{"formula": "Cs4Au2SbP", "sg": "Amm2", "xc": "DFT-LDA", "formation energy referenced to the Cmcm phases of Cs2AuSb and Cs2AuP [meV/atom]": 1.737}